Calculated properties

Crystal, Case, Functional, Remark, Result
"loss of one Cl atom from adsorbed SiCl2F2 to the Co/Si-terminated CoSi2(110) surface, leaving SiClF2* and Cl*", -, rev-vdW-DF2, this method missed its lab check, activation barrier relative to the adsorbed reactant 0.55 eV; E_TS relative to the gas-phase reactant 0.21 eV
decomposition of CH3OH* to CH3O* + H* on the (10-15) surface of ruthenium precovered with ethylbenzene at 1.8 molecules per square nanometer, "1.69 nm² cell, PhEt: ethylbenzene", RPBE//rev-vdW-DF2, "the reactant is unbound in this method, so this means little", activation barrier relative to the adsorbed reactant 0.25 eV
CH3CN* dissociation to CH2CN* and H* on NiSi(010) with mixed Ni/Si termination (indexed with b < a < c), -, optB88-vdW//rev-vdW-DF2, the same calculation in rev-vdW-DF2 missed its lab check, activation barrier relative to the adsorbed reactant 1.18 eV; E_TS relative to the gas-phase reactant -0.55 eV
dissociation of adsorbed H2 into 2 adsorbed H atoms on Rh(211) at an EtCp coverage of 2.2 nm⁻², 1.78 nm² cell, r²SCAN+rVV10//rev-vdW-DF2, "the same calculation in rev-vdW-DF2 missed its lab check on clean surfaces' barriers; it may split as it lands; the layer rearranges into a higher form than its reference, and a lower one may exist; the search may have missed a lower arrangement of the layer; the slab's lower magnetic state isn't used; the top lies below the separated reactants or products", activation barrier relative to the adsorbed reactant -0.08 eV
Al(iPr-amd)Cl2* → AlCl2* + iPr-amd* on Al-terminated NiAl(100), "iPr-amd: N,N'-diisopropylacetamidinate", optB88-vdW//rev-vdW-DF2, "the same calculation in rev-vdW-DF2 missed its lab check; the barrier may be far too high, as the path may not begin at the reactant's lowest pose", activation barrier relative to the adsorbed reactant 0.52 eV; E_TS relative to the gas-phase reactant -2.25 eV
reaction Ni(dmap)2* → Ni(dmap)* + dmap* on Al-terminated Ni2Al3(10-11), dmap: 1-dimethylamino-2-propoxide, r²SCAN+rVV10//rev-vdW-DF2, the same calculation in rev-vdW-DF2 missed its lab check, activation barrier relative to the adsorbed reactant 0.47 eV; E_TS relative to the gas-phase reactant -5.02 eV
reaction Ir(EtCp)(cod)* → Ir(EtCp)* + cod* on Ir(211) precovered with 7.7 O per nm², "1.82 nm² cell, cod: 1,5-cyclooctadiene", optB88-vdW//rev-vdW-DF2, the same calculation in rev-vdW-DF2 missed its lab check on clean surfaces' barriers, activation barrier relative to the adsorbed reactant 1.18 eV
the reaction MoH2Cp2* → MoH2(cyclo[CCHCHCHCH])(Cp)* + H* on Mo(110) precovered with 4.6 NH per nm², 1.75 nm² cell, rev-vdW-DF2, "this method missed its lab check on clean surfaces' barriers; an adsorbate's ring lies on the surface, and has nearly left its metal; the barrier may be too high, as the path starts above the reactants' lowest state", activation barrier relative to the adsorbed reactant 1.24 eV
Al/Ru-terminated RuAl(110): Al(Me-amd)(CH3)* -> Al(CH3)* + Me-amd*, "Me-amd: N,N'-dimethylacetamidinate", r²SCAN+rVV10//rev-vdW-DF2, the same calculation in rev-vdW-DF2 missed its lab check; the slab's lower magnetic state isn't used, activation barrier relative to the adsorbed reactant 0.23 eV
SiH4* → SiH3* + H* on Si-terminated Mo3Si(110) with 8.9 Si/nm² preadsorbed, 1.35 nm² cell, r²SCAN+rVV10//rev-vdW-DF2, the same calculation in rev-vdW-DF2 missed its lab check on clean surfaces' barriers, "activation barrier relative to the adsorbed reactant 0.43 eV; E_a,rev (from separately adsorbed products) 1.59 eV; E_TS relative to the gas-phase reactant 0.16 eV"
"loss of one H atom from adsorbed C2H5 to the Hf/N-terminated HfN(100) surface, leaving C2H4* and H*", -, rev-vdW-DF2, this method missed its lab check, activation barrier relative to the adsorbed reactant 1.11 eV
dissociation of adsorbed Si2H6 into SiH3SiH2* and H* on Ni-terminated δ-Ni2Si(100) (lattice parameters b < a < c) bearing 13.4 Si atoms per nm², 1.05 nm² cell, RPBE//rev-vdW-DF2, "the surface itself rearranges; the reactant is unbound in this method, so this means little", activation barrier relative to the adsorbed reactant 0.62 eV